Computed values

Compound; Space group; System; Theory; Remark; Result
BCl₃ adsorbate on Rh(100); -; -; optB88-vdW//rev-vdW-DF2; the same calculation in rev-vdW-DF2 missed its lab check; "surface binding energy of the adsorbate, Eb (negative if bound) -1.56 eV; formation energy w.r.t. HCl(g) + BH₃(g) + H₂(g) -3.99 eV"
V_N near the HfO₂/GaN(0001) interface; -; interface 2: N-polar GaN(0001̄) against HfO₂, site 0.9 Å into GaN with 3 Ga and 1 Hf neighbours; HISS; "one site in one model; the same calculation in HSE06 missed its lab check"; "disproportionation energy U_eff for 2 D^q → D^(q+1) + D^(q−1), q = 0 -0.26 eV; disproportionation energy U_eff for 2 D^q → D^(q+1) + D^(q−1), q = -1 1.23 eV; disproportionation energy U_eff for 2 D^q → D^(q+1) + D^(q−1), q = -2 -0.48 eV"
free-standing (001) slab of monoclinic (P21/c) Hf₀.₅Zr₀.₅O₂ with 6 cation layers; -; Hf and Zr in alternate planes, 2×1 cell, bare, doped with 1 La for Hf and 1 interstitial H per 53 Å² cell, dopants in the middle layers; r²SCAN+rVV10; not checked against measurements; solution energy relative to hexagonal La₂O₃, H₂O and monoclinic HfO₂ 0.299 eV per La
gaseous AuF3; -; name: gold trifluoride; B2GP-PLYP-D3(BJ)//ωB97X-D3(BJ); "not checked against measurements; this method's vertical and adiabatic electronic energies are in an impossible order, so at least one is poor"; vertical IP 12.64 eV
Ni substituting for Si at the coincidence interface of Si-terminated CoSi2(111) with β-Si3N4(0001); -; most stable site, one solute atom per 0.49 nm², matched at 4:1 surface cells, rotated by 0°, Si3N4 strained by -1.2% and -1.2%; DFT-r2SCAN; an idealized interface, with no sites tried inside the Si3N4; "minimum Ni-Si distance from the solute 2.28 Å; minimum Ni-Co distance from the solute 2.33 Å; Bader charge on the Ni solute atom -0.12 e; magnetic moment of the Ni solute (Hirshfeld) 0.00 μ_B; Voronoi atomic volume of segregated Ni 13.2 Å^3"
zinc-blende GaAs; F-43m; Te on As's site next to interstitial H, charge 0, atom: As with 4 Ga at 2.43 to 2.46 Å, 3.0 Å from the defect; r²SCAN ΔSCF; "such values missed their lab check; one k-point can split like atoms by about 0.3 eV"; "As 3d core-level shift relative to the perfect crystal -0.15 eV; initial-state contribution to the As 3d core-level shift relative to the perfect crystal -0.15 eV; screening contribution to the As 3d binding-energy shift with respect to the pristine crystal 0.00 eV"
solid C6H18Cl2NSbSi2 (SMILES C[Si](C)(C)[N]([Sb]([Cl])[Cl])[Si](C)(C)C); -; molecular crystal in the P1̄ structure, primitive cell of 4 formula units; rev-vdW-DF2; -; min. intermol. Sb-H dist. 3.34 Å
C interstitial near the SiO₂/4H-SiC(11̄00) interface; -; 2.4 Å into the 4H-SiC from interface 1, bonded to 1 C + 2 Si at charge +2, bonded to 1 C + 3 Si at charge -2, Fermi level at the VBM of 4H-SiC, against graphite; DFT-r2SCAN; "one site in one model; its depth differs with its charge; not checked against measurements"; "E_f (q = +2) 4.24 eV; E_f (q = +1) 4.71 eV; E_f (q = -1) 7.85 eV; E_f (q = -2) 10.33 eV"